1. Nb3W in Pm-3n, +1.12% shear strain between [001] and [110]: HSE density of states within about 0.2 eV of the Fermi level 1.022 states/eV per atom, energy relative to the unstrained cell -0.488 meV/atom, shear stress -0.572 GPa
2. NaAg₄Cl₅ in I4/mmm, No. 139, +0.75% uniaxial deformation along [001]: GFN1-xTB (tight binding) (remark: without LO-TO splitting) highest zone-center phonon frequency 226 cm-1
3. Ba2MgCdZn2Se6 in C2/m, -1.6% biaxial strain in the (010) plane: DD-RSH-CAM calculated band gap 3.1 eV
4. W2Si3C5 in P3m1: SCAN (remark: doubtful: it includes the strain energy of another functional's geometry) formation energy 0.2 eV/atom
5. MnS2 in R-3m, +3.6% biaxial strain in the (0001) plane: r²SCAN largest spin moment on one atom 3.253 μB; vs lab value: unstrained MnS2 (Pa-3): ordered moment = 5 μB (for Mn, 4.2 K)
6. ordered MoAs₀.₅P₀.₅ in Pmn2₁, No. 31: AM05 formation energy -0.5 eV/atom
7. PdIn in Pnma, No. 62: GGA-PBEsol (remark: without LO-TO splitting) highest zone-center phonon frequency 193 cm-1
8. CrB-type YSi in Cmcm, +3% biaxial strain in the (100) plane: GGA-PBEsol density of states within about 0.2 eV of the Fermi level 0.611 states/eV per atom, mean Fermi velocity 3.940 10⁵ m/s, energy relative to the unstrained cell 21.26 meV/atom, mean in-plane stress, positive in tension 5.003 GPa
9. Mg₃HgS₂Te₂ in P3m1, No. 156: GGA-PBEsol lowest optical phonon at the zone centre (negative if imaginary) 22.08 cm⁻¹
10. Zr₆Cr₃Ir₂Au in Cmmm, No. 65: GGA-PBEsol volume 17 Å³/atom
11. TiCuZnAl in Pmmm, No. 47: BLYP volume 15 Å³/atom
12. Nb2WB6 in R-3m: r²SCAN volume 9 Å³/atom
13. HfTiTaN3 in I4mm: HSE calculated band gap 0.0 eV
14. SnPt₃S₈ in C2/m, No. 12: PET-MAD-S 1.6+D3(BJ) (machine-learned potential) lowest optical phonon at the zone centre (negative if imaginary) 33.59 cm⁻¹
15. Ca₄Au₄As₃P in Fmm2, No. 42: r2SCAN+SOC density of states within about 0.4 eV of the Fermi level 0.215 states/eV per atom, energy of mixing from CaAuAs and CaAuP in the P-6m2 structure -0.711 meV/atom
16. La₂Sc₂AlN₅ in R3m, No. 160: GGA-PBEsol formation energy -1.4 eV/atom